SiO2 on Si(001) (model 3), Si dangling bond (backed by three Si, a centre of the Pb family) with added Cl near the interface, 0.9 Å into the Si from interface 1 by DFT-HSE06 (remark: one site in one model; shallow levels aren't counted; a lower structure may be missing) → stable charge across the gap of Si 0.00 e